Compound	Space group	Case	Method	Remark	Result
NiSe	P42/mnm	(110) surface, 9.1 Å film	HSE06	doubtful: it includes the strain energy of another functional's geometry	surface energy γ 1.08 J m⁻²
Nb5CrCN5	Pm	bismuth at the niobium position (site 5 of 5), substitution level 1/10	MS0	not the ground state; doubtful: it includes the strain energy of another functional's geometry	substitutional energy 6.41 eV